DFT results

1. 4H-SiC, P-on-Si substitution next to a Mg-on-Si substitution, 4H polytype, charge -1, C1 symmetry, local vibrational mode: the highest of 2, mostly of atoms other than the defect's P: HSE06 at r2SCAN's lattice (remark: may lie within the host's longitudinal optical band) harmonic vibrational wavenumber 979 cm^-1
2. monoclinic HfO₂ (space group P2₁/c), Si-on-Hf substitution next to a Sc-on-Hf substitution, charge -2, spin 1/2, about C1 symmetry, nucleus: O with 1 Si at 1.66 Å, 1 Hf at 2.07 Å and 1 Sc at 2.19 Å, 1.66 Å from the atom with the most spin: r2SCAN on HSE06 geometries (remark: in a test radical the isotropic part was over 25% off the all-electron value) ¹⁷O isotropic hyperfine coupling constant -51.7 MHz, anisotropic part b of the ¹⁷O hyperfine interaction (A∥ = a_iso + 2b) -9.22 MHz